Simulation summary

We ran DFT (r2SCAN) on recoil-free γ-ray resonance absorption by gold-197 in Mg8CuAu2 (#12) and found that its QS(Au) is -0.95 mm/s, its V_zz at the Au nucleus is -8.06 ×10²¹ V/m² and its EFG asymmetry parameter η at the Au site is 0.86.